Computed values

According to r2SCAN+rVV10, scandium-doped HfO2 in the polar Pca2_1 phase, Sc on 6.25% of cation sites with compensating V_O on 1.56% of O sites (stress-free, one quasi-random Hf30Sc2O63 cell, uniform polarization reversal with the polar and spacer layers swapping roles) (remark: not checked against measurements) has an energy of the polarization-reversed state with respect to the starting state, for a fixed dopant arrangement of 12.2 meV per formula unit and a switched charge density along c divided by two (Ps) of 50.7 μC cm⁻².
According to r2SCAN-D4//ωB97X-D3(BJ), the reaction AuBr2(g) → AuBr(g) + Br(g) (remark: not checked against measurements) has a bond cleavage energy at 0 K of 2.69 eV.
According to HSE06-D3(BJ)//r2SCAN+rVV10, the reaction [C4H10O3P]* + Mo(CO)6 → [C4H10O3P]Mo(CO)5* + CO at a full inhibitor layer of butylphosphonic acid (bound by BuPO3H2 + OH* → PC4H10O3* + H2O; 5.4 per nm²) on amorphous Al2O3 with 7.2 OH per nm² (1.11 nm² cell) (remark: not checked against measurements; a higher saddle may lie on the way; from a constrained structure, not a true saddle; one patch of a glass that a learned potential made; the constraint may raise the top; the reference layer relaxed to a lower form; the slab has a lower form) has an apparent activation energy relative to the separated reactants of 2.03 eV and an ETS − EIS, with the adsorbed state as initial state (IS) of 2.52 eV.
According to r2SCAN, Cu1 Sb3 Zr5 (P6_3/mcm, #193) (r2SCAN structure) has a ρ₀λ product along a (constant mean free path approximation) of 42.3 ×10⁻¹⁶ Ω m², a ρλ along the c axis at constant λ of 12.5 ×10⁻¹⁶ Ω m² and a resistivity × mean free path (constant MFP, based on direction-averaged conductivity) of 23.6 ×10⁻¹⁶ Ω m².
At the LDA level, w-AlN:Sc with Sc at 8.33% of cation sites ((0001) film at -2% biaxial strain, one quasi-random Al44Sc4N48 cell, lowest unconstrained path found for polarization reversal in 48 formula units) (remark: not checked against measurements) shows a switching barrier Eb of 89.9 meV per formula unit.
According to r2SCAN, Ir1 La1 P1 (I4_1md, #109) (r2SCAN structure) has a Sharvin conductance per unit area through the (001) plane of 0.307 ×10¹⁵ S/m², a Sharvin conductance per unit area through the (100) plane of 0.367 ×10¹⁵ S/m², a Sharvin conductance per unit area through the (110) plane of 0.423 ×10¹⁵ S/m², a Sharvin conductance per unit area through the (101) plane of 0.380 ×10¹⁵ S/m² and a Sharvin conductance per unit area through the (111) plane of 0.426 ×10¹⁵ S/m².
According to r2SCAN with semicore states, an In atom (bonded to 6 O at 2.16 to 2.37 Å) in a-InZnO (In:Zn = 2:1) (defect-free, quenched sample 1) (remark: such values missed their lab check, which had only other elements; a learned potential made the glass) has a nuclear quadrupole interaction constant C_Q(¹¹⁵In) of 196 MHz.
At the PBEsol on r2SCAN+rVV10 geometries level, an unsupported 6-cation-layer HfO2 (001) slab cleaved from the monoclinic P21/c phase (with 2 NH3 taken up on each face per 26 Å² cell) (remark: not checked against measurements) shows an E_surf (mean of both faces, relative to the crystal and free NH3 at 0 K) of 0.31 J/m2, a relative energy ΔE taking the bulk m-phase (P21/c) and isolated NH3 at 0 K as zero of 85.8 meV per cation and a binding energy per adsorbed NH3 relative to the pristine film (negative for favorable binding) of -1.140 eV.
At the HISS level, an O vacancy with added NH near the interface of amorphous Al2O3 on amorphous InGaZnO4 (6.4 Å into the amorphous InGaZnO4 from interface 1) (remark: one site in one model; the defect moves or rebonds away from this site; a lower structure may be missing; the passivant doesn't stay bonded at the defect; not checked against measurements) shows a binding energy with respect to a gas-phase NH radical, positive when bound, with charge q = +2 before and after of 0.71 eV.
At the PBE0-D3(BJ)//ωB97X-D3(BJ) level, the gas-phase dissociative ionization e⁻ + BuPO3H2 → CH3CH2CH2CH2P(O)OH + OH⁺ + 2 e⁻ (parent molecule: butylphosphonic acid) (remark: not checked against measurements) shows a thermochemical threshold Eth(0 K) of 17.87 eV.
At the transition-state theory with Eckart tunneling on PW6B95-D3(BJ)//ωB97X-D3(BJ) level, the formation of RhH(CH2CHCH2)(NH2)(CO)2 from Rh(CH2CHCH2)(CO)2 and NH3 by gas-phase oxidative addition (remark: the same calculation in ωB97M-V missed its lab check on rates; may be far slower at low pressure) shows a decadic logarithm of the reaction rate constant in cm³ per molecule per second at 100 °C in the high-pressure limit of -38.7, a decadic logarithm of the reaction rate constant in cm³ per molecule per second at 200 °C in the high-pressure limit of -33.4, a decadic logarithm of the reaction rate constant in cm³ per molecule per second at 300 °C in the high-pressure limit of -29.9 and a decadic logarithm of the reaction rate constant in cm³ per molecule per second at 400 °C in the high-pressure limit of -27.4.
According to rev-vdW-DF2, I2 on Si-terminated CoSi2(111) (remark: this method missed its lab check; some starts fell apart, so it may be short-lived) has a binding energy to the surface (negative if bound) of -1.12 eV and a formation energy referenced to gas-phase HI and H2 of -1.10 eV.
According to rev-vdW-DF2, the dissociation of adsorbed AlO into adsorbed Al and O on Mo(321) (remark: this method puts whole depositions too far uphill) has a reaction energy E_rxn, non-interacting separate adsorbates of 0.14 eV.
According to r2SCAN+rVV10, the etch step (*Ge)2(*GeH)GeH + HF(g) + H2O(g) → (*Ge)(*GeH)GeHF + *GeH + H2O(g) (HF breaking the Ge-Ge back bond, with H2O as the proton's relay) on hydrogen-passivated Ge(100)-2×1 surface with one hydrogen atom on each dimer atom (1.28 nm² cell) has a ZPE correction to Ea (adsorbed state → TS) of -0.11 eV, a ΔE_ZPE of the transition state vs. separated reactants of 0.05 eV, a ΔE_ZPE (coadsorption of both molecules, before reaction) of 0.16 eV and a ZPE correction to the reaction energy (separated reactants → separated products) of 0.00 eV.
At the rev-vdW-DF2//r2SCAN+rVV10 level, Si(OEt)4 adsorbed on hydroxylated wurtzite ZnO(10-10), with 3.0 terminal OH, 3.0 bridging OH and 3.0 H2O per nm² (coverage 0.75 per nm², intact) (remark: not checked against measurements) shows a ΔE_ads (negative means binding) of -0.81 eV.
According to rev-vdW-DF2, inward diffusion of O at the Si-terminated C54-TiSi2(111) surface (axes a < b < c, 1.5 O atoms/nm², from its most stable site up to 2.15 Å deep to that 2.15 to 4.3 Å deep) (remark: not checked against measurements; the clean surface is partly reconstructed) has an overall ΔE‡ (no ZPE correction) of 0.63 eV, a zero-point vibrational energy (ZPVE) correction to the barrier height of -0.03 eV and a ν0(300 °C) of 9e+12 s⁻¹.